DFT results

Compound	Space group	System	Theory	Remark	Result
monoclinic Sn₂SiSe₃S	No. 8	-	PBEsol	-	calculated E_g 0.30 eV
orthorhombic NiRu₃Zr₂Si₂Ge	No. 38	-	PBEsol	-	average volume per atom 14.9 Å³/atom
rhombohedral ordered Ga₀.₅Al₀.₅Sb	No. 160	substitutional Zn on the Ga site (Zn(Ga)) (site 2 of 2), 1 out of 8	r2SCAN	-	length of lattice vector a 4.342 Å; lattice constant c 42.74 Å; mean dopant–neighbour distance over the 4 closest atoms 2.624 Å; per-atom volume change ΔV/V_0 -0.278 %
tetragonal Al₄NiCo₂Ru	No. 123	-	HSE06	-	density of states within about 0.4 eV of the Fermi energy 0.211 states/eV per atom
orthorhombic AuScBaS₃	No. 63	substitutional Ag on the Au site (Ag(Au)), 1 out of 6	HSEsol+SOC	-	calculated maximum bandgap in the neighbourhood of the Fermi energy 1.969 eV; calculated energy gap between occupied and unoccupied states 1.969 eV
SrN6	Fddd	-	r2SCAN	-	average volume per atom 14.9 Å³/atom
tetragonal Zr₂Hf₃C₂N₃	No. 107	(110) surface, 4.6 Å slab	SOGGA	doubtful: the k-mesh, or the interpolation on it, may be too coarse	vacuum work function 2.64 eV
rhombohedral VNb₂Hf₂C₅	No. 160	substitutional Ti on the vanadium site (Ti(V)), 1 out of 4	HSE06	-	substitutional energy -1.22 eV